Calculated properties

crystal & symmetry & case & method & remark & result \\
\hline
Pt2InSb & P-6m2, no. 187 & (11-20) slab, sites: 2 & RPA, on RPBE's structures & - & adsorption energy of CO in the random phase approximation -0.80 eV \\
Ag9Ge2O8(NO3) & P1, no. 1 & - & r²SCAN & - & heat of formation -0.62 eV atom⁻¹ \\
CuMg2InSe4 & I-42m, no. 121 & - & r²SCAN & - & shear modulus μ 20 GPa; modulus of elasticity 53 GPa \\
ZrSb & P6_3/mmc, no. 194 & (20-21) slab & r²SCAN & - & surface energy γ 1.02 J/m² \\
In5Te & Cm & - & r²SCAN+rVV10 & - & elongation of the equilibrium morphology 1.08; Wulff shape flatness 1.08; dominant facet family's share of the equilibrium crystal shape (ECS) area 57 %; surface energy weighted by Wulff facet area fractions 0.377 J/m²; formation energy of a 5 nm nanoparticle 0.010 eV atom⁻¹; particle sphericity from the Wulff construction 0.86 \\
TiS & P-6m2 & (10-11) surface & r²SCAN & - & surface energy γ 1.57 J/m² \\
Ho4Zr3O12 & P-1, no. 2 & (01-2) slab & r²SCAN & 4f levels left out & electron affinity (semilocal DFT) 1.98 eV; semilocal ionisation potential IP = E_vac − E_V 6.71 eV \\
KGe2N3 & Cmc2_1, no. 36 & gap: HSE06 & the Bethe-Salpeter equation (on r²SCAN's bands) & - & lowest singlet exciton binding energy from the Bethe–Salpeter equation 0.160 eV; energy of the first non-dark singlet exciton relative to the lowest singlet 160 meV \\
Mn3Co4Ga & R-3m, no. 166 & - & r²SCAN & - & total magnetic moment per atom 0.00 μ_B/atom \\
Hf2N & P4_2/mnm, no. 136 & (101) slab & r²SCAN+rVV10 & - & workfunction 3.40 eV \\
Ho2Pd3Al9 & Cmcm & interstitial H & r²SCAN & 4f moments left out & E_bind (single H interstitial) -0.42 eV; change in cell volume induced by one extra hydrogen atom 2.3 Å³; M_tot(host cell + one H atom) − M_tot(host cell) 0.00 μ_B \\
langasite-type Ba3Ga3TaSi2O14 & - & - & HSE06 & - & calculated smallest valence-to-conduction band separation at the same k-point 5.74 eV; calculated E_g (with SOC) 5.62 eV; D_calc 5.46 g/cm3; ΔE vs. competing phases -17 meV atom⁻¹ \\
Ti6C3N2H & C2/m, no. 12 & - & r²SCAN & - & heat of formation -1.29 eV atom⁻¹ \\
Bi2Mg4O9 & P-3c1 & - & r²SCAN+rVV10 & - & D_calc 6.41 g/cm3; ΔE vs. competing phases -8 meV atom⁻¹; cohesive energy (E_coh) 4.63 eV atom⁻¹ \\
alpha-PbO & P4/nmm & (001) surface & r²SCAN+rVV10 & - & valence band maximum below the vacuum level 4.41 eV \\
TiVN2 & P4/mmm, no. 123 & - & r²SCAN & - & relative area of the {001} form in the equilibrium morphology 33.9 % \\